DFT results

Crystal & Space group & System & Theory & Remark & Result \\
\hline
Au7GaCa6 & R3 & two dopants in close proximity & HSE06 hybrid DFT & doubtful: it includes the strain energy of another functional's geometry & interaction energy of the pair (negative for attraction) -0.395 eV \\
WMnPd14 & P4/mmm & neutral Pd vacancy (site 4 of 5), 32-atom cell, from the pure elements & r2SCAN+rVV10 & - & defect formation energy 1.50 eV \\
Cu3AsSe4 & I-42m & As-site Cd, 1 out of 4 & DFT (PBEsol) & - & substitution energy -0.54 eV \\
HgCd2S2Te & I-4m2 & - & SevenNet-l3i5 (machine-learned potential) & - & bulk modulus 44 GPa \\
Mo3Nb & Fm-3m & - & HSE06 hybrid DFT & - & density of states within about 0.4 eV of the Fermi level 0.422 states/eV per atom \\
Si3C2Ge & C222 & neutral vacant Si site (next to 3 C and 1 Ge), supercell of 24 atoms & DFT (PBEsol) & doubtful: a label or description may not fit the structure that was computed & density of states within about 0.4 eV of the Fermi level 0.086 states/eV per atom \\
TiNb2Mo5 & I4/mmm & - & PET-OMAD-S (machine-learned potential) & - & volume 15.8 Å³/atom \\
AlPdZr2 & P4/mmm & - & MACE-MPA-0 (machine-learned potential) & - & energy of formation -0.52 eV/atom \\